r²SCAN predicts that a complex of a substitutional Al impurity at the La site and a substitutional Y impurity at the La site in hexagonal lanthanum oxide (charge 0, C1 but nearly Cs symmetry, local vibrational mode: the 4th highest of 4) has a share of the mode's kinetic energy (on an O 1.81 Å from the defect's Al) of 0.28, a share of the mode's kinetic energy (on the defect's Al) of 0.23, a share of the mode's kinetic energy (on an O 1.80 Å from the defect's Al, the higher in share of 2 such) of 0.22, a share of the mode's kinetic energy (on an O 1.80 Å from the defect's Al, the lower in share of 2 such) of 0.08, a share of the mode's kinetic energy (on an O 1.78 Å from the defect's Al) of 0.07 and an angle of the motion from the c axis (for the defect's Al) of 31 degrees.

r²SCAN predicts that B on Ga's site next to Sc on Ga's site in wurtzite GaN in P63mc (charge +1, Cs symmetry, local vibrational mode: the 5th highest of 8, mostly of atoms other than the defect's B, in a phonon gap) has a share of the mode's kinetic energy (on an N 1.53 Å from the defect's B, the higher in share of 2 such) of 0.45 and a share of the mode's kinetic energy (on an N 1.53 Å from the defect's B, the lower in share of 2 such) of 0.40.

r²SCAN predicts that a complex of a substitutional B impurity at the Ga site and an As-site vacancy in GaAs (gallium arsenide) (charge +1, Cs symmetry, local vibrational mode: the highest of 3) has a share of the mode's kinetic energy (on the defect's B) of 0.93, a share of the mode's kinetic energy (on an As 2.06 Å from the defect's B, the higher in share of 2 such) of 0.03, a share of the mode's kinetic energy (on an As 2.06 Å from the defect's B, the lower in share of 2 such) of 0.03 and an angle of the motion from a ⟨110⟩ direction (for the defect's B) of 0 degrees.

r²SCAN predicts that a complex of a substitutional Ge impurity at the Zr site and a substitutional Si impurity at the Zr site in monoclinic zirconia in P21/c, no. 14 (charge -2, C1 symmetry, local vibrational mode: the 2nd highest of 3) (remark: the structure may be metastable in r2SCAN) has a share of the mode's kinetic energy (on the defect's Si) of 0.32, a share of the mode's kinetic energy (on an O 1.64 Å from the defect's Si) of 0.32, a share of the mode's kinetic energy (on an O 1.63 Å from the defect's Si) of 0.26 and a share of the mode's kinetic energy (on an O 1.68 Å from the defect's Si) of 0.04.